Calculated properties

| formula | symmetry | case | theory | remark | result |
|---|---|---|---|---|---|
| atomic N adsorbed on fluorinated wurtzite ZnO(0001), with 5.6 bridging F per nm² | - | coverage 0.92 per nm² | r²SCAN+rVV10 | not checked against measurements; the slab has an unscreened polarization field; a bond of the surface opens | adsorption energy (negative if bound) -1.79 eV; adsorption energy (against half a free N2 molecule) 3.00 eV |
| zincblende gallium(III) phosphide | F-43m, cubic | N-Si pair (N<sub>P</sub>–Si<sub>Ga</sub>), charge 0, spin 1/2, about Cs symmetry, nucleus: Ga with 1 N at 2.12 Å and 3 P at 2.39 to 2.41 Å, 3.29 Å from the atom with the most spin | PBEsol on HSE06 geometries | probably depends on the cell's size | net spin on the atom (in its Voronoi cell) 0.046 electrons |
| the reaction CH2NH* → CH2N* + H* on Al-terminated D023-ZrAl3(110) | - | - | rev-vdW-DF2 | - | N-H distance in the transition state (breaking bond) 1.46 Å; magnitude of the transition state's imaginary frequency (rigid slab) 1302 cm-1; net Bader charge on the adsorbate in the transition state -1.95 e; zero-point correction to the forward barrier -0.20 eV |
| otherwise clean GaN(10-10) surface with a lone Sc atom in the nearest same-kind top site that isn't bonded to the site | - | reaction CH3* + H* → CH4(g) (recombinative desorption) at two bonded surface atoms (Ga-CH3 and N-H), 1.32 nm² cell | transition-state theory on r²SCAN+rVV10 | this method missed its lab check on barriers | log10 of the rate constant of crossing the barrier in s⁻¹ (700 °C) 1.2; log10 of the rate constant of crossing the barrier in s⁻¹ (900 °C) 3.2; log10 of the rate constant of crossing the barrier in s⁻¹ (1100 °C) 4.7 |
| clean m-HfO<sub>2</sub>(001) | - | surface O atom (bonded to Hf, and to O of the adsorbate; 0.3 Å above the adsorbate-free surface's top heavy atom) beside intact adsorbed O3, coverage 0.95 per nm² | r²SCAN on r²SCAN+rVV10 geometries | the surface is metastable, as it has a lower form; at best metastable, as a reacted form is lower; a bond of the surface opens | Bader charge of O (ground state) -0.66 e |
| monoclinic zirconium oxide | P2<sub>1</sub>/c, monoclinic | Ga-Si pair (Ga<sub>Zr</sub>–Si<sub>Zr</sub>), charge 0, spin 1/2, about C1 symmetry, nucleus: O with 1 Si at 1.66 Å and 2 Zr at 2.22 to 2.80 Å, 2.13 Å from the atom with the most spin | r²SCAN on HSE06 geometries | a lower, rearranged state exists; in a test radical the isotropic part was over 25% off the all-electron value | isotropic ¹⁷O hyperfine coupling a -87.1 MHz; axial ¹⁷O hyperfine coupling b (A∥ = a + 2b) -62.4 MHz |
| bixbyite In<sub>2</sub>O<sub>3</sub>(111) with a bridging hydroxyl coverage of 3.4 OH/nm² | - | reaction O-H* + In(EtCp) → O-In* + EtCpH (first ligand exchange), 1.78 nm² cell | rev-vdW-DF2//r²SCAN+rVV10 | not checked against measurements | reaction energy (from the separated reactants to the separated products) 0.18 eV; reaction energy (from the separated reactants to the separated products, at the best site found) -0.21 eV; reaction energy (from the separated reactants to the adsorbed products, before desorption) -0.37 eV; desorption energy of the gaseous product 0.54 eV |
| gaseous GaBr2 | - | name: gallium dibromide | G0W0@ωB97X-D3(BJ)//ωB97X-D3(BJ) | not checked against measurements | binding energy of occupied level 13 (counted from the highest, with levels of like energy grouped) 27.7 eV |